Calculations on a B–Na defect pair (B_Mg–Na_Mg) in cubic MgO (magnesium oxide) (space group Fm-3m) (charge +1, spin 1/2, about C1 symmetry, nucleus: O with 4 Mg at 2.02 to 2.15 Å and 1 Na at 2.27 Å, with the most spin) with PBEsol on HSE06 geometries yield an isotropic ¹⁷O hyperfine constant A_iso of -17.0 MHz, a ¹⁷O dipolar hyperfine coupling T (A∥ = a_iso + 2T) of -73.2 MHz, an eQV_zz/h at the ¹⁷O nucleus of -8.92 MHz and a local spin population from Voronoi analysis of 0.498 electrons.

With r2SCAN, we obtain for a Ga atom (bonded to 4 O; 2.85 Å from the defect) at interstitial H (charge +1; as a hydroxyl; nearest metals Ga at 2.4 Å, Zn at 2.5 Å, Zn at 2.6 Å, Zn at 2.8 Å and Ga at 2.9 Å) in Ga-Zn-O in the amorphous phase (Ga:Zn at. ratio 1:2) (remark: not checked against measurements; a learned potential made the glass; includes a lasting rearrangement of the glass; without the cell's charged background, about 0.2 eV higher per unit of positive charge; with the core hole its sign may differ) a ΔE_B(Ga 1s, initial state) with respect to the pristine-film Ga average of 0.11 eV and a change in the atom's initial-state Ga 1s binding energy on introducing the defect of 0.02 eV.

With HSE06, we obtain for a Ga vacancy near the GaAs(110)/HfO2 interface (3.3 Å into the GaAs from interface 2, the lower (110) face of GaAs against HfO2, at a site bonded to 4 As) (remark: one site in one model) a total spin magnetization in charge state -3 of 0.00 Bohr magnetons and a d(As–As), shortest across the vacancy in the -3 charge state of 3.44 Å.

With rev-vdW-DF2, we obtain for solid Cr(C7H5N)2 (C7H5N has SMILES N#Cc1ccccc1) (molecular crystal, space group P21/c, 4 formula units per primitive cell) (remark: this method missed its lab check on differences between like compounds; melting and decomposition are ignored; this method overstates metal-organics' vapor pressures, on average over tenfold; this functional's sublimation energies depend on the pseudopotentials) a log10(p_vap/Pa) at 25 °C of -5.2, a log10(p_vap/Pa) at 125 °C of 0.2, a log10(p_vap/Pa) at 175 °C of 2.0, a log10(p_vap/Pa) at 225 °C of 3.4 and a temperature at which the vapour pressure of the solid reaches 1 Torr of 453 K.

Calculations on a Cl–Mg defect pair (Cl_C–Mg_Si) in 4H-silicon carbide (4H polytype, charge -1, on the C site with 4 Si at 1.88 to 1.90 Å and the Si site with 4 C at 1.88 to 1.89 Å) with r2SCAN (remark: such values missed their lab check) yield an initial-state C 1s core-level binding-energy shift relative to the perfect crystal (single atom 2.5 Å from the defect center, lower value of the 2 inequivalent sites at that distance) of -1.48 eV, an initial-state ΔE_B(C 1s) w.r.t. perfect crystal (avg. of 2 atoms at r = 2.5 Å from defect center, higher-valued of 2 site types at this r) of -1.40 eV, an initial-state C 1s core-level binding-energy shift relative to the perfect crystal (single atom 3.8 Å from the defect center, lower value of the 2 inequivalent sites at that distance) of 0.12 eV, an initial-state C 1s core-level binding energy shift relative to the pristine crystal for an atom 3.8 Å from the defect center (higher value of 2 inequivalent site types at that distance) of 0.21 eV, an initial-state C 1s core-level binding-energy shift relative to the perfect crystal (single atom 4.0 Å from the defect center, lower value of the 2 inequivalent sites at that distance) of -0.26 eV and an initial-state C 1s core-level binding energy shift relative to the pristine crystal for an atom 4.0 Å from the defect center (higher value of 2 inequivalent site types at that distance) of 0.15 eV.

Calculations on a C atom (in C2H3O2; bonded to 2 O and C) of the adsorbed product of the step OH* + AcOH → OAc* + H2O on (0001) face of wurtzite-structure ZnO after hydroxylation, carrying 5.6 OH bridges per nm² (coverage 0.92 per nm²) with PBEsol ΔSCF on r²SCAN+rVV10 geometries (remark: the slab has an unscreened polarization field; the slab's own field lowers the top's lines by roughly 0.2 eV against the substrate's; the product may have lower forms; less sure, as electrons probably drifted into a level that the hole pulls down) yield a C 1s core-level binding energy (CLBE, from the surface's pre-adsorption vacuum level, aligned to one measured peak) of 291.68 eV.

Calculations on P on N's site next to a vacancy of N in wurtzite GaN (space group P63mc) (charge +3, Cs symmetry, local vibrational mode: the 3rd highest of 3, in a phonon gap) with r2SCAN (remark: its lab check passed, but had no case like this) yield a harmonic vibrational frequency of 424 cm^-1.

With r²SCAN+rVV10//rev-vdW-DF2, we obtain for the reaction SiH3CH3* → SiH2CH3* + H* on Si-terminated IrSi(011) (axes b < a < c) precovered with 4.4 PF3 per nm² (1.57 nm² cell) (remark: the same calculation in rev-vdW-DF2 missed its lab check on clean surfaces' barriers) a transition-state energy relative to the adsorbed reactant of 0.06 eV and a reverse reaction barrier with respect to separately adsorbed products of 1.05 eV.